[PBEsol+DMFT] Ti4MnAu3 (space group P4/mmm): maximum dynamically screened moment of a d shell in the paramagnetic state = 0.498 μ_B, max. d-shell μ_inst = 1.815 μ_B, mass enhancement factor = 1.399
[DFT-PBEsol] Pd3Au (space group Cmmm): average volume per atom = 15 Å³ per atom
[DFT-PBEsol] AgSn2Sb (space group Imma): heat of formation = 0.1 eV/atom
[SevenNet-0 (machine-learned potential)] CdMnTe2 (space group Cm), (001) plane strained biaxially by -1%: average volume per atom = 34 Å³ per atom
[rev-vdW-DF2] NbMo2S3Se3 (space group P3m1), -1% strain applied along the [1-100] axis: calculated electronic band gap = 0.0 eV
[DFT-HSE06] scheelite-type YVO4 (space group I41/a), -3% uniaxial strain along [001] (remark: doubtful): direction-averaged hole mass mh (harmonic mean) = 2.342 m₀
[MACE-MPA-0 (machine-learned potential)] V4Pd3Pt (space group Fmm2): shear modulus (VRH average) = 56.23 GPa, VRH-averaged elastic modulus E = 151.9 GPa, Hill-averaged Poisson ratio = 0.351, aggregate compressional wave velocity VP = 4.840 km/s, transverse sound velocity vt of the polycrystalline aggregate = 2.320 km/s, elastic-constant Debye temperature TD = 320.2 K
[SevenNet-0 (machine-learned potential)] KScTe2 (space group P63/mmc): stiffness matrix element C44 = 11.20 GPa, Hill-averaged Poisson ratio = 0.298, aggregate compressional wave velocity VP = 3.038 km/s, transverse sound velocity vt of the polycrystalline aggregate = 1.630 km/s, elastic-constant Debye temperature TD = 168.7 K
[DFT-PBEsol] MgRhCo2C (space group P4/mmm), +2.25% biaxial strain in the (001) plane, other dimensions held: magnetic moment = 0.2 μB per atom
[LDA (VWN)] Ag2Te2Se (space group C2/m), -4.5% biaxial strain in the (001) plane: calculated electronic band gap = 0.0 eV
[PET-OMat-S (machine-learned potential)] LuScSi2 (space group Amm2) (remark: without LO-TO splitting): maximum zone-center phonon frequency (no LO-TO splitting) = 367 cm-1
[DFT (LDA)] CrFe5Al2 (space group I4/mmm), uniaxial ε_[001] = +2.4%, ε⊥ = 0: energy difference ΔE with respect to the unstrained lattice = 5.783 meV atom⁻¹, uniaxial stress σ (positive in tension) = 7.156 GPa